At the LDA level, HfPtTe6Zr in Cm shows a N(E) within ~0.2 eV of EF of 0.180 states/eV per atom.
At the PET-OMAD-S+D3(BJ) (machine-learned potential) level, ordered Bi2Te0.75S2.25 in Pm (remark: doubtful: the cell and its end members may not have kept one structure) shows an alloy formation enthalpy from the Pnma parent compounds Bi2S3 and Bi2Te3 of 25.44 meV atom⁻¹.